## dried amorphous SiO2, with strained, exposed Si and 1.4 free OH per nm², Ge2H6 adsorbed, 1.45 nm² cell
r2SCAN+rVV10 results
remark: one patch of a glass that a learned potential made; the slab has a lower form
shortest distance from the molecule's Ge to the surface's O: 3.30 Å
net Bader charge of the adsorbed molecule: 0.03 e